First-principles data

[r²SCAN] Ba2MgReO6 (Fm-3m), (111) surface, ending in Mg over BaO3: work function = 2.32 eV
[r2SCAN with HSE06 band edges] Cu2ZnSiTe2S2 (C2), P on Si's site, in the growth that favours it most: formation energy with Fermi level at valence band top (charge +1) = 1.29 eV, formation energy with Fermi level at valence band top (charge 0) = 2.18 eV, formation energy with Fermi level at valence band top (charge -1) = 3.31 eV, formation energy with Fermi level at valence band top (charge -2) = 5.30 eV, formation energy with Fermi level at valence band top (charge -3) = 7.50 eV
[HSE] niocalite (NbCa7Si4O17F), (010) face, terminated by a half layer of O, with O, 2 O (out of 3 O), a half layer of O and Si beneath, from the bulk band edges: ionization potential = 9.02 eV
[r²SCAN] Cu6Ge (R-3m), (0001) surface, ending in half a plane of Ge over Cu: outer atoms move out from slab middle (Ge) = -0.25 Å
[r2SCAN with HSE06 band edges] ilmenite-type NbLiO3 (R-3), Vac(Li) center, in the growth that favours it most: formation energy with Fermi level in mid gap = 1.18 eV
[r2SCAN with HSE06 band edges] SnBe2SiAs4 (I-4), P(Si) center (remark: further charges may be stable): zero phonon line (hole capture at charge 0) = 0.97 eV, relaxation energy (hole capture at charge 0) = 0.21 eV, mean phonon energy (hole capture at charge 0) = 30 meV, lower bound on the Huang Rhys factor (hole capture at charge 0) = 6.9, classical barrier to nonradiative capture (hole capture at charge 0) = 0.70 eV, emission peak if radiative (hole capture at charge 0) = 0.76 eV
[r²SCAN] D023-ZrGa3 (I4/mmm), dilute Al solute (remark: it replaces Ga; with a chemical potential of -0.16 eV for the replaced atom): heat of solution from its element = -0.30 eV
[r²SCAN] Rh5CoMg2B2 (P4/mbm), dilute-limit Ge incorporation (remark: it replaces Co; with a chemical potential of -0.5 eV for the replaced atom): heat of solution from its element = -2.49 eV
[r2SCAN+rVV10 with HSE06 band edges] BiSbTe3 (P2/m), Sn(Bi) center: transition level above valence band (0/-1) = 0.00 eV, transition level below conduction band (0/-1) = 0.63 eV
[HSE] beta-TiAl2O5 (Cmcm), Nb(Ti) center (remark: further charges may be stable): transition level above valence band (+1/0) = 3.88 eV, transition level below conduction band (+1/0) = 0.87 eV
[r²SCAN] YPS (Pnma), (101) face, Y-terminated, with Y and S beneath, from the bulk band edges: electron affinity = 3.58 eV
[r²SCAN] CuNiScSi2 (I-4m2), (101) face, terminated by a half layer of Sc, with Cu beneath: work function = 3.63 eV